According to PBEsol, Ta substituting for Al at the Σ9 (221)[1-10] symmetric tilt grain boundary in CsCl-type NiAl (1.35 solute atoms per nm²) (remark: not checked against measurements; a lower structure may exist) has a segregation energy relative to the equivalent site in bulk NiAl (negative if bound), most stable site of -0.70 eV.